Calculated properties

Formula	Symmetry	System	Method	Result	experimental value
tetragonal manganese difluoride	No. 139	-	HSE06+BSE	lowest direct exciton binding energy 1.076 eV; refractive index at λ = 589 nm from the Bethe–Salpeter equation 1.558	MnF2 (rutile, P42/mnm): refractive index 1.476 (single crystal)
rhombohedral KNbO3	R3m	+0.75% shear strain between [11-20] and [1-100]	HSE06+BSE	lowest direct exciton binding energy 0.741 eV; energy of the first bright exciton 4.142 eV; refractive index at λ = 589 nm from the Bethe–Salpeter equation 2.327	unstrained KNbO3 (Amm2): refractive index 2.33 (at 633 nm)
ScCsSe2O8	P-3m1	on the lattice of ScTlSe2O8	HSE06+BSE	lowest direct exciton binding energy 1.925 eV; energy of the first bright exciton 3.975 eV; R at 589 nm 8.128 %; n(589 nm) 1.798	-
C2H8BrN	C2/m	on the lattice of C2H8IN	HSE06+BSE	lowest direct exciton binding energy 1.508 eV; energy of the first bright exciton 4.367 eV; refractive index at λ = 589 nm from the Bethe–Salpeter equation 1.740	-